With rSCAN, we obtain for ordered Mg<sub>0.4</sub>Cd<sub>0.6</sub>O [R3m] a calculated smallest direct gap of 0.447 eV. Calculations on MoSeTe [P-3m1] (+1% equibiaxial strain in (0001)) with r²SCAN+rVV10 yield a calculated smallest direct gap of 1.285 eV.